With ωB97X-D3(BJ), we obtain for gaseous NiClBr⁺ (quartet, cation of: bromochloronickel) (remark: a ground state's spin is unsure) a net atomic charge of nickel in the Hirshfeld scheme of 0.57 e, a net atomic charge of chlorine in the Hirshfeld scheme of 0.02 e, a net atomic charge of bromine in the Hirshfeld scheme of 0.41 e, a Hirshfeld spin population on the Ni atom of 1.68, a Hirshfeld spin population on the Cl atom of 0.38 and a Hirshfeld spin population on the Br atom of 0.94. Calculations on gaseous NiCl2(OH2) (name: aquadichloronickel) with ωB97X-D3(BJ) yield a net atomic charge of nickel in the Hirshfeld scheme of 0.37 e, a Hirshfeld atomic charge of each Cl of -0.30 e, a Hirshfeld charge on the aqua ligand of 0.23 e, a Hirshfeld spin population on the Ni atom of 1.71, a Hirshfeld ρs per Cl atom of 0.12 and a Hirshfeld spin population on the aqua ligand of 0.06. With ωB97X-D3(BJ), we obtain for gaseous NiCl(NH2)⁺ (doublet, cation of: amidochloronickel) (remark: a ground state's spin is unsure) a net atomic charge of nickel in the Hirshfeld scheme of 0.63 e, a net atomic charge of chlorine in the Hirshfeld scheme of -0.03 e, a Hirshfeld charge of the amido ligand of 0.41 e, a Hirshfeld spin population on the Ni atom of 1.59, a Hirshfeld spin population on the Cl atom of 0.30 and a Hirshfeld spin population on the NH2 ligand of -0.89. With ωB97X-D3(BJ), we obtain for gaseous NiF(dmamp)⁻ (doublet, anion of: (1-dimethylamino-2-methyl-2-propoxo)fluoronickel) a net atomic charge of nickel in the Hirshfeld scheme of -0.02 e, a net atomic charge of fluorine in the Hirshfeld scheme of -0.48 e, a Hirshfeld charge on the 1-dimethylamino-2-methyl-2-propoxo ligand of -0.50 e, a Hirshfeld spin population on the Ni atom of 0.95, a Hirshfeld spin population on the F atom of 0.01 and a Hirshfeld spin population on the 1-dimethylamino-2-methyl-2-propoxo ligand of 0.04. With ωB97X-D3(BJ), we obtain for gaseous Ni(NH2)2 (name: diamidonickel) a net atomic charge of nickel in the Hirshfeld scheme of 0.41 e, a net charge of each amido ligand from Hirshfeld population analysis of -0.20 e, a Hirshfeld spin population on the Ni atom of 1.60 and a Hirshfeld spin population of each amido (NH₂) group of 0.20. Calculations on gaseous NiI(NH2)⁺ (doublet, rearranged, cation of: amidoiodonickel) with ωB97X-D3(BJ) (remark: a ground state's spin is unsure) yield a net atomic charge of nickel in the Hirshfeld scheme of 0.45 e, a net atomic charge of iodine in the Hirshfeld scheme of 0.36 e, a Hirshfeld spin population on the Ni atom of 0.93 and a Hirshfeld spin population on the I atom of 0.04. With ωB97X-D3(BJ), we obtain for gaseous Ni(NH3) (name: amminenickel) (remark: a ground state's spin is unsure) a net atomic charge of nickel in the Hirshfeld scheme of -0.23 e and a net Hirshfeld charge on coordinated NH₃ of 0.23 e. Calculations on gaseous Ni(iPr-amd)⁺ (triplet, cation of: (N,N'-diisopropylacetamidinato)nickel) with ωB97X-D3(BJ) yield a net atomic charge of nickel in the Hirshfeld scheme of 0.49 e, a Hirshfeld charge on the N,N'-diisopropylacetamidinato ligand of 0.51 e, a Hirshfeld spin population on the Ni atom of 1.26 and a Hirshfeld spin population on the N,N'-diisopropylacetamidinato ligand of 0.74. Calculations on gaseous Ni(CO)(PH3)⁺ (doublet, cation of: carbonyl(phosphine)nickel) with ωB97X-D3(BJ) yield a net atomic charge of nickel in the Hirshfeld scheme of 0.33 e, a carbonyl ligand Hirshfeld charge q(CO) of 0.24 e, a phosphine ligand charge (Hirshfeld) of 0.44 e, a Hirshfeld spin population on the Ni atom of 0.98, a sum of Hirshfeld spin populations on C and O of the carbonyl ligand of 0.01 and a Hirshfeld spin on the phosphine ligand of 0.01. Calculations on gaseous NiS⁻ (doublet, anion of: nickel monosulfide) with ωB97X-D3(BJ) (remark: a ground state's spin is unsure) yield a net atomic charge of nickel in the Hirshfeld scheme of -0.23 e, a net atomic charge of sulfur in the Hirshfeld scheme of -0.77 e, a Hirshfeld spin population on the Ni atom of 1.00 and a Hirshfeld spin population on the S atom of 0.00. With ωB97X-D3(BJ), we obtain for gaseous Ni(PF3)3⁻ (doublet, anion of: tris(trifluorophosphine)nickel) a net atomic charge of nickel in the Hirshfeld scheme of -0.35 e, a Hirshfeld charge on each trifluorophosphine ligand of -0.22 e, a Hirshfeld spin population on the Ni atom of 0.22 and a Hirshfeld spin population on each trifluorophosphine ligand of 0.26. With ωB97X-D3(BJ), we obtain for gaseous Ni(C2Me2)(CO)2⁻ (doublet, anion of: (2-butyne)dicarbonylnickel) (remark: more diffuse functions might bind the anion more; the ion is at best metastable) a net atomic charge of nickel in the Hirshfeld scheme of -0.13 e, a Hirshfeld charge on the 2-butyne ligand of -0.28 e, a net charge on each carbonyl ligand from Hirshfeld population analysis of -0.29 e, a Hirshfeld spin population on the Ni atom of 0.19, a Hirshfeld spin population on the 2-butyne ligand of 0.09 and a Hirshfeld spin per CO of 0.36. Calculations on gaseous Ni(OAc)⁺ (triplet, cation of: (acetato)nickel) with ωB97X-D3(BJ) yield a net atomic charge of nickel in the Hirshfeld scheme of 0.93 e, a Hirshfeld charge on the acetato ligand of 0.07 e, a Hirshfeld spin population on the Ni atom of 1.67 and a Hirshfeld spin population on the acetato ligand of 0.34. With ωB97X-D3(BJ), we obtain for gaseous Ni(EtCp)F⁻ (doublet, anion of: (ethylcyclopentadienyl)fluoronickel) a net atomic charge of nickel in the Hirshfeld scheme of 0.04 e, a total Hirshfeld charge of the C2H5C5H4 fragment of -0.58 e, a net atomic charge of fluorine in the Hirshfeld scheme of -0.46 e, a Hirshfeld spin population on the Ni atom of 0.93, a Hirshfeld spin population on the ethylcyclopentadienyl ligand of 0.04 and a Hirshfeld spin population on the F atom of 0.03. With ωB97X-D3(BJ), we obtain for gaseous NiBr(NH2)⁻ (doublet, anion of: amidobromonickel) a net atomic charge of nickel in the Hirshfeld scheme of -0.13 e, a net atomic charge of bromine in the Hirshfeld scheme of -0.49 e, a Hirshfeld charge of the amido ligand of -0.38 e, a Hirshfeld spin population on the Ni atom of 0.91, a Hirshfeld spin population on the Br atom of 0.03 and a Hirshfeld spin population on the NH2 ligand of 0.06. Calculations on gaseous Ni(vtms)(CO)2⁺ (doublet, cation of: dicarbonyl(vinyltrimethylsilane)nickel) with ωB97X-D3(BJ) yield a net atomic charge of nickel in the Hirshfeld scheme of 0.23 e, a Hirshfeld charge on the vinyltrimethylsilane ligand of 0.37 e, a net charge on each carbonyl ligand from Hirshfeld population analysis of 0.19 e, a Hirshfeld spin population on the Ni atom of 1.00, a Hirshfeld spin population on the vinyltrimethylsilane ligand of 0.02 and a Hirshfeld spin per CO of -0.01.